First-principles data

Formula	Space group	Method	Calculated bandgap [eV]
KSbSe2	P-1	hybrid DFT (HSE06)	2.1